Compound  System  Functional  Remark  Integrated s spin density within the atom's PAW sphere [electrons]  p-electron spin moment of the atom within its PAW sphere [electrons]  d-orbital spin population in the atom's PAW sphere [electrons]
underdense amorphous InGaZnO4 of density 5.24 g/cm³  In atom (neighbours O at 2.08, 2.10, 2.14, 2.20, 2.46 and 2.61 Å; nearest metal Ga at 3.03 Å; 4.34 Å from the defect) at an O vacancy (charge +1; the missing O was bonded to 2 In and 1 Zn; nearest metals Zn at 1.9 Å, In at 2.3 Å, In at 2.5 Å, Ga at 3.1 Å and Ga at 3.8 Å)  r²SCAN  a learned potential made the glass; this form is never the stable one in HSE06  0.005  0.003  0.001